First-principles data

TASK gives an interstitial H atom near the interface of a SiO$_{2}$ layer on Si(111) (depth of 1.2 Å in amorphous SiO$_{2}$ from interface 2, 1 O neighbor(s) in charge state +1, 1 Si neighbor(s) in charge state -1) (remark: one site in one model; shallow levels aren't counted; a stable charge may be missing) a stable charge with the Fermi level at the VBM of Si of 1 e and a stable charge with the Fermi level at the CBM of Si of -1 e.